Calculated properties

elementary step WO(C6H6)* + * → WO* + C6H6* on W(110) by harmonic transition-state theory on optB88-vdW//rev-vdW-DF2 (remark: the same calculation in rev-vdW-DF2 missed its lab check on barriers; an adsorbate's ring lies on the surface, and has nearly left its metal) => lg(k_fwd/s⁻¹) at 200 °C 4.8, lg(k_fwd/s⁻¹) at 300 °C 6.3, lg(k_fwd/s⁻¹) at 400 °C 7.4
decomposition of surface-bound CH3C(CH)OH to surface-bound CH3C(C)OH and hydrogen adatom on Ir(100) by harmonic transition-state theory on RPBE//rev-vdW-DF2 => lg(k_fwd/s⁻¹) at 200 °C 7.7, lg(k_fwd/s⁻¹) at 300 °C 8.8, lg(k_fwd/s⁻¹) at 400 °C 9.5, log10 of the backward rate constant in site⁻¹ s⁻¹ at 300 °C and unit coverages -0.3
*SiH2I → *SiHI + *H on the Si/Ti-terminated Ti5Si3(0001) facet by harmonic transition-state theory on RPBE//rev-vdW-DF2 (remark: the program warned about an electronic state) => lg(k_fwd/s⁻¹) at 200 °C 8.1, lg(k_fwd/s⁻¹) at 300 °C 9.0, lg(k_fwd/s⁻¹) at 400 °C 9.6, log10 of the backward rate constant in site⁻¹ s⁻¹ at 300 °C and unit coverages 2.1
CH3CHCHC* → CH2CHCHC* + H* on the Mo/Si-terminated (110) surface of tetragonal MoSi2 by harmonic transition-state theory on r2SCAN+rVV10//rev-vdW-DF2 (remark: the same calculation in rev-vdW-DF2 missed its lab check on barriers) => lg(k_fwd/s⁻¹) at 200 °C 1.9, lg(k_fwd/s⁻¹) at 300 °C 3.8, lg(k_fwd/s⁻¹) at 400 °C 5.1, log10 of the backward rate constant in site⁻¹ s⁻¹ at 300 °C and unit coverages 6.4